| crystal | symmetry | case | theory | remark | result | observed |
|---|---|---|---|---|---|---|
| ZrTeH2 | R3m, No. 160 | - | PBEsol | without LO-TO splitting | top zone-centre optical mode 1255 cm^-1 | - |
| lanthanum ruthenium platinum silicide La2RuPtSi6 | Amm2, No. 38 | - | HSE06 | - | enthalpy of formation -0.89 eV per atom | - |
| SiGe4C | P3m1, No. 156 | at 1.5 GPa | HSE06 | - | calculated energy band gap 0.00 eV | - |
| 3C-SiC | F-43m | +0.75% shear strain between [110] and [001] | Vashishta (force field) | - | strain energy 0.249 meV per atom; shear stress 1.027 GPa | - |
| Sn3S2Se | Cmcm, No. 63 | - | r²SCAN+rVV10 | - | calculated energy band gap 0.00 eV | - |
| BaAgGe | P-6m2 | - | PBEsol | - | density of states within about 0.2 eV of the Fermi energy 0.947 states/eV per atom; average electron speed at the Fermi level 3.183 10⁵ m/s; orientationally averaged unscreened plasma frequency 3.889 eV; ab-plane unscreened plasma frequency 4.477 eV; Drude ħω_p (c-axis component) 2.299 eV; ⟨ρλ⟩ (orientational average) 15.62 10⁻¹⁶ Ω m² | - |
| lead tin bromide Pb2SnBr6 | R-3m, No. 166 | at 3 GPa | LDA | - | atomic volume 29.0 Å³/atom | - |
| intermetallic Mn3FeAl4 | P4/mmm, No. 123 | - | SevenNet-0 (machine-learned potential) | - | single-crystal elastic constant C44 101.0 GPa; Poisson's ratio from the Hill-averaged bulk and shear moduli 0.315; longitudinal acoustic velocity (polycrystalline average) 6.443 km s⁻¹; polycrystalline transverse sound velocity 3.349 km s⁻¹; Debye temperature from elastic constants 481.6 K | - |
| intermetallic TiMoIr3Co3 | P-4m2, No. 115 | - | r²SCAN+rVV10 | - | enthalpy of formation -0.27 eV per atom | - |
| Ta3Nb2W | Cmmm | - | PET-OMAD-S (machine-learned potential) | - | Hill-averaged shear modulus G_H 33.00 GPa; polycrystalline Young's modulus (Hill) 93.20 GPa; maximum phonon frequency at Γ (simulation cell) 207.8 cm^-1; mixing enthalpy with respect to Cmmm Nb5W and Cmmm Ta5W -2.538 meV per atom; Poisson's ratio from the Hill-averaged bulk and shear moduli 0.412; longitudinal acoustic velocity (polycrystalline average) 3.886 km s⁻¹ | - |
| RbTaF6 | Fm-3m | - | r²SCAN | - | enthalpy of formation -3.50 eV per atom | - |
| InGa4NAs4 | R3m, No. 160 | - | PET-MAD-S 1.6 (machine-learned potential) | - | enthalpy of formation -0.34 eV per atom | - |
| ordered Hg0.125Zn0.875Se | P3m1, No. 156 | - | Stillinger-Weber (force field) | without LO-TO splitting | top zone-centre optical mode 334 cm^-1 | - |
| zinc(II) selenide (ZnSe) | P3m1, No. 156 | +1% biaxial strain in the (0001) plane | PBEsol | - | calculated E_g^dir 1.195 eV | unstrained ZnSe (cubic, F-43m): band gap = 2.67 eV (300 K) |
| Cd3Hg2S5 | R3m | -3% uniaxial strain along [0001] | r²SCAN+D3(BJ) | - | atomic volume 25.0 Å³/atom | - |
| Ga2AlP2Sb | I-4m2 | at 3 GPa | PET-OMat-S (machine-learned potential) | - | atomic volume 22.7 Å³/atom | - |